1. AgHg2InSe4 (P1): PET-MAD-S 1.6 (machine-learned potential) bulk modulus 45 GPa
2. Ba2 Cu1 O6 W1 (#139), +2% biaxial strain in the (001) plane, other dimensions held: DFT (PBEsol) calculated band gap 0.0 eV
3. beta-cristobalite SiO2 (#122): DFT (PBEsol) static dielectric constant 4; vs experiment: SiO2 (amorphous, silica glass): static permittivity 3.8 (298 K)
4. HfTiMo2O10 (P-1), +2.4% uniaxial strain along [001], other dimensions held: HSE06 hybrid DFT calculated smallest direct gap 3.730 eV, energy relative to the unstrained cell 7.007 meV/atom, uniaxial stress, positive in tension 5.715 GPa
5. Co1 Ni1 Pt1 Si3 (#25): PET-OMat-S (machine-learned potential) (remark: doubtful: it relaxed to a cell whose proportions differ from the given one's by over 8%; without LO-TO splitting) highest zone-center phonon 407 cm⁻¹
6. C6H6IP (#11), -0.8% uniaxial strain along [010]: TASK calculated smallest direct gap 3.637 eV
7. F6 K1 P1 (#148), +1.8% shear strain between [0001] and [11-20]: G0W0+BSE binding energy of the lowest direct exciton 3.054 eV, energy of the lowest bright exciton 10.76 eV, refractive index at 589 nm with excitons 1.379
8. Pd1 Sb4 Sn5 (#139): PET-OMat-S (machine-learned potential) formation energy 0.0 eV per atom
9. Fe1 Hf2 Mo3 (#166): SevenNet-l3i5 (machine-learned potential) (remark: without LO-TO splitting) highest zone-center phonon 261 cm⁻¹
10. CSi2 (P3m1): DFT (PBEsol) density 2.956 g/cm³, mean distance to the nearest neighbour 1.970 Å, lattice constant a 3.076 Å, lattice constant c 18.70 Å, mean distance from the C site to its 4 nearest neighbours 1.855 Å
11. Co1 Fe4 Mn1 Ni2 Pt4 (#99): HSE06 hybrid DFT (remark: doubtful: the cell isn't fully relaxed) density of states within about 0.4 eV of the Fermi level 0.381 states/eV per atom, spin polarisation near the Fermi level -46.30 %, largest spin moment on one atom 4.259 μB
12. VO2(R), +1.5% shear strain between [001] and [100]: r2SCAN meta-GGA density of states within about 0.2 eV of the Fermi level 0.458 states/eV per atom, spin polarisation near the Fermi level 100 %, largest spin moment on one atom 0.957 μB, energy relative to the unstrained cell 0.902 meV/atom, shear stress 1.954 GPa